Calculated properties

Hf₅Te (C2/m, no. 12)
functional: r²SCAN
lowest optical phonon frequency at Γ (imaginary shown as negative): 64.94 cm-1

Hf₄CN₃ (P3̄m1, no. 164)
functional: PET-OMat-S (machine-learned potential)
compression modulus: 231 GPa

Ca3GaO (Pm-3m)
functional: optB88-vdW
density of states within about 0.2 eV of the Fermi energy: 0.746 states/eV per atom

Ga₂Te₅ (I4/m, no. 87)
functional: PET-MAD-S 1.6+D3(BJ) (machine-learned potential)
κ_l,avg (300 K): 3.081 W/mK
lattice thermal conductivity perpendicular to the c axis at 300 K: 2.674 W/mK
κ_ph ∥ c at 300 K: 3.896 W/mK
orientation-averaged phonon thermal conductivity at 300 K for isotopically pure material: 3.144 W/mK